Simulation summary

Compound  Symmetry  System  Functional  Density of states within about 0.4 eV of the Fermi level [states/eV per atom]
ordered Ta<sub>0.5</sub>Nb<sub>0.5</sub>W  F-43m  zirconium at the tantalum position (Zr<sub>Ta</sub>), 25% Zr doping  LDA  0.759
Al<sub>5</sub>CuCo<sub>2</sub>Ru<sub>2</sub>  P4/mmm  neutral ruthenium antisite on the aluminum site (Ru<sub>Al</sub>) (next to 6 Al, 4 Cu and 4 Ru), 40-atom supercell  SOGGA  0.549